First-principles data

Zn diffusion along the Σ5 (210)[001] symmetric tilt grain boundary in fcc Cu
functional: RPBE
remark: the same calculation in r2SCAN missed its lab check; may depend on the cell's width
diffusion barrier of the Zn_CuV_Cu pair along [001]: 0.45 eV
Em(Zn_i) along [1-20], interstitial or interstitialcy: 0.78 eV